Simulation summary

Mn_6 on Si(111) terminated with 1 ML CH<sub>3</sub>, counted as one CH<sub>3</sub> per top Si atom, lowest-energy structure found, unreacted with the surface; rev-vdW-DF2 (remark: the same calculation in r2SCAN+rVV10 missed its lab check; may include a change of the surface itself; includes a change of depth between the clusters; rests on an intact structure that is metastable against reacting with the surface; its magnetic state differs between methods); fragmentation energy into adsorbed clusters of 4 and 2 atoms: 1.84 eV